Compound, Space group, Functional, Result, measured
monoclinic Li5TiAs3, "P21/c, #14", HSE06, calculated lowest direct bandgap 1.65 eV; ρ 3.08 g cm⁻³; energy above the lowest-energy combination of other phases -13 meV/atom, -
orthorhombic CsYBeTe3, "Cmcm, #63", HSE06, calculated lowest direct bandgap 2.11 eV; calculated band gap in the presence of spin-orbit coupling 1.77 eV, -
monoclinic KTlS, "P21/m, #11", HSE06, calculated lowest direct bandgap 2.41 eV; calculated band gap in the presence of spin-orbit coupling 2.10 eV, -
tetragonal CuZn2AlSe4, "I-42m, #121", HSE06, calculated lowest direct bandgap 2.24 eV; calculated band gap in the presence of spin-orbit coupling 2.18 eV, -
spinel zinc thioaluminate, -, HSE06, calculated lowest direct bandgap 3.46 eV, -
MnAsO3, Pnma, r2SCAN+U, calculated lowest direct bandgap 2.58 eV, -
orthorhombic lanthanum chromite, -, r2SCAN+U, calculated lowest direct bandgap 2.96 eV, "optical gap = 3.4 eV (orthorhombic, optical measurement)"
orthorhombic CaB2C6, "Fmm2, #42", HSE06, calculated lowest direct bandgap 1.04 eV; ρ 2.17 g cm⁻³; energy above the lowest-energy combination of other phases 42 meV/atom, -